DFT results

Calculations on tetragonal yttrium ruthenium silicide YRu2Si2 in I4/mmm, tetragonal with PBEsol (remark: not checked against measurements) yield a square of the intraband plasma energy along the a axis of 17.8 eV² and a c-axis Drude plasma energy squared of 31.5 eV².